LDA run on ZrCrB (001) surface (space group P4/nmm, tetragonal), 13.4 Å film finished: γ_surf = 2.04 J/m²
r2SCAN+rVV10 run on FrMnBr3 (10-10) surface (space group P6_3/mmc, hexagonal), 19.8 Å film (remark: not the ground state; doubtful: it includes the strain energy of another functional's geometry) finished: γ_surf = 0.18 J/m²
HISS run on Sc3Ag2Ga4 (001) surface (space group C2/m, monoclinic), 14.5 Å film (remark: doubtful: it includes the strain energy of another functional's geometry) finished: γ_surf = 1.17 J/m²
SOGGA run on CsO3 (space group P21/c), (010) surface, 9.0 Å film (remark: doubtful: it includes the strain energy of another functional's geometry) finished: γ_surf = 0.10 J/m²
LDA run on HfPd4In3 (100) surface (space group I4/mmm, tetragonal), 11.6 Å film (remark: doubtful: it includes the strain energy of another functional's geometry) finished: γ_surf = 1.42 J/m²
r2SCAN+SOC run on Hf2Nb2CN2 (010) surface (space group Imm2, orthorhombic), 11.2 Å film (remark: doubtful: it includes the strain energy of another functional's geometry) finished: γ_surf = 1.71 J/m²
PBEsol run on ordered Cd0.2Hg0.8Te (010) surface (space group Imm2, orthorhombic), 11.5 Å film finished: γ_surf = 0.18 J/m²
N12-SX run on MgBe2Zn2S5 (space group R3m), (11-20) surface, 7.3 Å film (remark: doubtful: it includes the strain energy of another functional's geometry) finished: γ_surf = 0.39 J/m²
mBEEF run on HgZn4S4Se (100) surface (space group Imm2, orthorhombic), 7.8 Å film (remark: doubtful: it includes the strain energy of another functional's geometry) finished: γ_surf = 0.35 J/m²
optB88-vdW run on TiNb3C2N2 (space group I4/mmm), (100) surface, 8.8 Å film (remark: doubtful: it includes the strain energy of another functional's geometry) finished: γ_surf = 1.73 J/m²
PBEsol run on YScSb (space group P4/nmm), (100) surface, 4.3 Å film finished: γ_surf = 1.29 J/m²
HSEsol run on ordered Ba0.75Ca0.25 (11-20) surface (space group P-6m2, hexagonal), 4.2 Å film (remark: doubtful: it includes the strain energy of another functional's geometry) finished: γ_surf = 0.37 J/m²
PET-MAD-S 1.6 (machine-learned potential) run on BaIr2Sn2 (100) surface (space group P4/nmm, tetragonal), 9.1 Å film finished: γ_surf = 0.93 J/m²
PBEsol run on SrRuPb2O6 (001) surface (space group P2_1/c, monoclinic), 16.6 Å film finished: γ_surf = 0.63 J/m²
LDA run on YPt2Al (10-10) surface (space group P6_3/mmc, hexagonal), 7.5 Å film (remark: doubtful: it includes the strain energy of another functional's geometry) finished: γ_surf = 2.25 J/m²
MACE-MPA-0 (machine-learned potential) run on UCuPO (100) surface (space group P4/nmm, tetragonal), 7.4 Å film finished: γ_surf = 1.24 J/m²
r2SCAN+rVV10 run on SrNiTeO6 (11-20) surface (space group P312, trigonal), 10.0 Å film (remark: doubtful: the cells may be in different spin or electronic states, so their differences needn't come from the stated change) finished: γ_surf = 1.64 J/m²
r2SCAN run on Ni3AuZn2 (space group P4/mmm), (110) surface, 5.9 Å film finished: γ_surf = 1.64 J/m²
HISS run on ordered Ga0.6Al0.4P (100) surface (space group C2, monoclinic), 12.9 Å film (remark: doubtful: it includes the strain energy of another functional's geometry) finished: γ_surf = 1.57 J/m²
r2SCAN run on ZnO (11-20) surface (space group R3m, rhombohedral), 8.1 Å film finished: γ_surf = 1.16 J/m²
TM run on Ag5Al3 (100) surface (space group C2/m, monoclinic), 9.2 Å film (remark: doubtful: it includes the strain energy of another functional's geometry) finished: γ_surf = 1.22 J/m²
LDA run on MgNi3 (10-10) surface (space group P6_3/mmc, hexagonal), 8.9 Å film (remark: doubtful: it includes the strain energy of another functional's geometry) finished: γ_surf = 1.72 J/m²
r2SCAN+D3(BJ)-ATM+SOC run on V5Ge (100) surface (space group Cmmm, orthorhombic), 8.2 Å film finished: γ_surf = 2.81 J/m²
HSE06 run on PbSnTe2 (space group R-3m), (11-20) surface, 4.5 Å film (remark: doubtful: it includes the strain energy of another functional's geometry) finished: γ_surf = 0.16 J/m²
HISS run on SrCaAu2Ga2 (11-20) surface (space group P-3m1, trigonal), 9.1 Å film (remark: doubtful: it includes the strain energy of another functional's geometry) finished: γ_surf = 0.93 J/m²
HISS run on V3W2Mo3 (100) surface (space group Immm, orthorhombic), 7.7 Å film (remark: doubtful: it includes the strain energy of another functional's geometry) finished: γ_surf = 3.83 J/m²
PBEsol run on Rb2LiAlF6 (11-20) surface (space group P-3m1, trigonal), 8.8 Å film finished: γ_surf = 0.29 J/m²
PBEsol run on Pd8Ga2Ge (001) surface (space group Immm, orthorhombic), 11.4 Å film finished: γ_surf = 1.71 J/m²
r2SCAN run on TaNbCrRu (110) surface (space group P4mm, tetragonal), 6.6 Å film finished: γ_surf = 2.72 J/m²
HSEsol+SOC run on LaIrGe (space group P213), (001) surface, 6.5 Å film (remark: doubtful: it includes the strain energy of another functional's geometry) finished: γ_surf = 1.45 J/m²
MS-PBEl run on 4H hexagonal Ag (10-11) surface, 4.2 Å film (remark: doubtful: it includes the strain energy of another functional's geometry) finished: γ_surf = 0.87 J/m²; vs lab value: Ag (Fm-3m): mean surface energy 1.14 J/m²
WC run on MgCdZn4O6 (100) surface (space group C2/m, monoclinic), 6.5 Å film (remark: doubtful: it includes the strain energy of another functional's geometry) finished: γ_surf = 1.17 J/m²